Formula	Space group	Case	Theory	Remark	Result
ZrNb3Si4	Pmm2, no. 25	-	LDA	-	N(E) within ~0.2 eV of EF 0.495 states/eV per atom
YAgOTe	R3m	-	r²SCAN	doubtful	N(E) within ~0.2 eV of EF 0.174 states/eV per atom
MgIn3	Pm-3m, no. 221	-	LDA+U	-	N(E) within ~0.2 eV of EF 0.375 states/eV per atom; Fermi velocity averaged over the Fermi surface 13.01 10⁵ m/s
NbSi2C2Sn	Imm2	at 3 GPa	LAK	-	N(E) within ~0.2 eV of EF 0.388 states/eV per atom
IrAuGe2	Pmn21	-	r²SCAN	-	N(E) within ~0.2 eV of EF 0.302 states/eV per atom
WRuN2	P3m1	at 10 GPa	r²SCAN	-	N(E) within ~0.2 eV of EF 0.553 states/eV per atom
FeCoNi	P2/m	-	GGA-PBE	-	N(E) within ~0.2 eV of EF 0.824 states/eV per atom; near-EF spin polarization -62.58 %; highest spin moment of any atom 2.649 μB
β-Sn	I41/amd	-	GGA-PBE	-	N(E) within ~0.2 eV of EF 0.469 states/eV per atom; Fermi velocity averaged over the Fermi surface 12.86 10⁵ m/s
Ni4Si3Ge	Pm, no. 6	-2.4% biaxial strain in the (010) plane	GGA-PBE	-	N(E) within ~0.2 eV of EF 0.267 states/eV per atom; average in-plane stress (tensile positive) -3.812 GPa
PbSiSb2	P3m1, no. 156	on the lattice of PbSiBi2	GGA-PBEsol	-	N(E) within ~0.2 eV of EF 0.285 states/eV per atom; Fermi velocity averaged over the Fermi surface 7.138 10⁵ m/s
Si3C2Ge	Imm2	-1% biaxial strain in the (001) plane	GGA-PBE	-	N(E) within ~0.2 eV of EF 0.136 states/eV per atom; average in-plane stress (tensile positive) -1.954 GPa
Mo3Ru6Ni	P3m1, no. 156	-	r²SCAN	-	N(E) within ~0.2 eV of EF 1.013 states/eV per atom